First-principles data

WAlO4 in I41/a; PET-MAD-S 1.6 (machine-learned potential); energy relative to the C2/m order 139.3 meV/atom
Pb₃HgTe₄ in P1̄, No. 2, ordered P1̄ structure; PET-OMat-S (machine-learned potential) (remark: doubtful: a label or description may not fit the structure that was computed); energy relative to the C2/m order 0.036 meV/atom
MnFeCo₃Ni₃ in Cccm, No. 66; HSE06 hybrid DFT (remark: doubtful: it includes the strain energy of another functional's geometry); energy relative to the C2/m order -1.500 meV/atom
Sr₂ZrPbO₆ in Pmna, No. 53; DFT-LDA (remark: doubtful: it includes the strain energy of another functional's geometry); energy relative to the C2/m order 4.591 meV/atom